SG4 predicts that F5InK2 [P4/mmm] (remark: doubtful: the cell is unstable against strain in DFT) has a second-order elastic constant C11 of 29.80 GPa, a second-order elastic constant C12 of 3.83 GPa, a second-order elastic constant C13 of 5.80 GPa, a second-order elastic constant C33 of 105.8 GPa and a second-order elastic constant C44 of -7.54 GPa.